[PBE+D3(BJ)] ordered In0.5Ga0.5S0.5Se0.5 in R3m, #160: CBM effective mass = 0.13 mₑ
[DFT-PBE] AlInO3 in C2/m, #12: CBM effective mass = 0.24 mₑ
[PBE+D3(BJ)] ordered Sn0.125Ge0.125Si0.75O2 in C2, #5: CBM effective mass = 0.88 mₑ
[WC] ordered Hf0.5Zr0.5GeO4 in Pm, #6: CBM effective mass = 0.63 mₑ
[PBE+D3(BJ)] InSbSeTe2 in R3m, #160, free-standing 2D crystal, 1 layer (remark: doubtful: the gap is so narrow that the bands may be inverted): CBM effective mass = 0.25 mₑ
[DFT (LDA)] ordered SnS1.5Se0.5 in Cm, #8, free-standing 2D crystal, 1 layer: CBM effective mass = 0.35 mₑ
[PW91] KCuNb2O6 in R32: CBM effective mass = 0.48 mₑ
[GLLB-SC] CaMgTe4 in P21/c (remark: doubtful): CBM effective mass = 0.86 mₑ
[GLLB-SC] Sn3Ge6Se4S2Te3 in Cm (remark: doubtful): CBM effective mass = 0.26 mₑ
[PBE+D3(BJ)] spinel In2HgS4: CBM effective mass = 0.07 mₑ
[DFT-r2SCAN] WSSe in P-3m1, #164, free-standing 2D crystal, 2 layers: CBM effective mass = 0.58 mₑ
[DFT (LDA)] AlNaSSe in R3m, #160: CBM effective mass = 0.37 mₑ
[DFT-PBE] BaSrTiPbO6 in Pmm2: CBM effective mass = 0.68 mₑ
[DFT-PBE] Ga3Al2PAs4 in Cm: CBM effective mass = 0.07 mₑ
[DFT-PBE] Cs2TeSe2 in Cmc2_1, #36: CBM effective mass = 0.53 mₑ
[DFT-PBEsol] Al4InYGa4N10 in Pm, #6: CBM effective mass = 0.31 mₑ
[DFT-PBEsol] AlSc3In2N6 in Cm, #8: CBM effective mass = 0.30 mₑ
[DFT-PBE] ordered In0.25Ga0.25Al0.5P0.75As0.25 in Cm, #8 (remark: doubtful): CBM effective mass = 0.11 mₑ
[vdW-DF-cx] Li4Si2PN3 in Amm2, #38: CBM effective mass = 0.35 mₑ
[DFT (LDA)] BiSbS3 in Cm, #8: CBM effective mass = 0.24 mₑ
[DFT-PBEsol] ZnTlY3As2P2 in Cmm2, #35: CBM effective mass = 0.69 mₑ
[DFT-r2SCAN] TiMg2GeO6 in R3, #146: CBM effective mass = 1.53 mₑ
[WC] SnZrGe2O8 in C222, #21: CBM effective mass = 0.38 mₑ
[r²SCAN+D3(BJ)] KRbAgAlF6 in F-43m: CBM effective mass = 0.56 mₑ